Computed values

Al2Sn6Si13Ge21 in P1, triclinic, far configuration by AM05 (remark: doubtful: it includes the strain energy of another functional's geometry) => pair interaction energy (negative = attractive) 0.280 eV
Sn2Al19Cu3Ca6 in P1, triclinic, small pair separation by r2SCAN (remark: doubtful: it includes the strain energy of another functional's geometry) => pair interaction energy (negative = attractive) 0.541 eV
W9Ga2Si16 in P1, far pair by LDA (remark: doubtful: it includes the strain energy of another functional's geometry) => pair interaction energy (negative = attractive) 0.152 eV
Si7P in R-3m, rhombohedral, small pair separation by PBEsol (remark: doubtful) => pair interaction energy (negative = attractive) 0.185 eV
Re2Sn2AsS7 in P3m1, trigonal, small pair separation by PET-OMat-S (machine-learned potential) (remark: doubtful: it includes the strain energy of another functional's geometry) => pair interaction energy (negative = attractive) 0.197 eV
W4PS5Se2 in Cm, far pair by LDA (remark: doubtful: it includes the strain energy of another functional's geometry) => pair interaction energy (negative = attractive) 0.091 eV
Cd4Zn4SbSe5Te2 in Pmm2, far pair by LDA (remark: doubtful: it includes the strain energy of another functional's geometry) => pair interaction energy (negative = attractive) -0.289 eV
AlGa5SiAs5 in R3, rhombohedral, small pair separation by PBE => pair interaction energy (negative = attractive) -0.147 eV
Ag2MgNa5O4 in P1, triclinic, mid pair by r2SCAN (remark: doubtful: it includes the strain energy of another functional's geometry) => pair interaction energy (negative = attractive) -0.701 eV
Nb8As5P2Se in P1, close pair by r2SCAN (remark: doubtful: it includes the strain energy of another functional's geometry) => pair interaction energy (negative = attractive) 0.040 eV
PbCu7AgN3 in Cm, monoclinic, far configuration by CHGNet 0.3.0 (machine-learned potential) (remark: doubtful: the cells may differ in a second way, such as a distortion that only some of them made, so their differences needn't come from the stated change) => pair interaction energy (negative = attractive) -0.504 eV
Sc2Y2Si2O9F in P1, triclinic, mid pair by revPBE (remark: doubtful: it includes the strain energy of another functional's geometry) => pair interaction energy (negative = attractive) 0.206 eV
Mo4S2AsTe5 in Cm, monoclinic, mid pair by rVV10 (remark: doubtful) => pair interaction energy (negative = attractive) 0.344 eV
RuIn8P6As3 in Cm, monoclinic, mid pair by PBEsol => pair interaction energy (negative = attractive) -0.251 eV
Ga8GeAs7 in Fmm2, orthorhombic, small pair separation by SevenNet-0 (machine-learned potential) => pair interaction energy (negative = attractive) 0.014 eV
ZnLi7Si4 in R-3m, rhombohedral, far configuration by LDA (remark: doubtful: it includes the strain energy of another functional's geometry) => pair interaction energy (negative = attractive) 0.093 eV
WMoHO5 in Cm, monoclinic, small pair separation by MACE-MPA-0 (machine-learned potential) => pair interaction energy (negative = attractive) 0.056 eV
ordered Ge4.5Si12.5P in Cm, monoclinic, small pair separation by PBEsol (remark: doubtful) => pair interaction energy (negative = attractive) 0.031 eV
Mg9Te8S in Cm, monoclinic, small pair separation by PBEsol+D3 (remark: doubtful: it includes the strain energy of another functional's geometry) => pair interaction energy (negative = attractive) -0.002 eV
Ga7InAs7Se in P1, triclinic, mid pair by LDA (remark: doubtful: it includes the strain energy of another functional's geometry) => pair interaction energy (negative = attractive) 0.169 eV
Si8C7N in Fmm2, orthorhombic, small pair separation by PET-OMat-S+D3(BJ) (machine-learned potential) => pair interaction energy (negative = attractive) 1.070 eV
Nb2CuLi5S8 in P1, triclinic, small pair separation by r²SCAN+D3(BJ) => pair interaction energy (negative = attractive) -0.002 eV
Pt2Sn2S2SbSe5 in Cm, monoclinic, small pair separation by PET-MAD-S 1.6 (machine-learned potential) (remark: doubtful: it includes the strain energy of another functional's geometry) => pair interaction energy (negative = attractive) -0.229 eV
Zn9Te8Cl in Cm, middle pair by PBEsol (remark: doubtful) => pair interaction energy (negative = attractive) 0.118 eV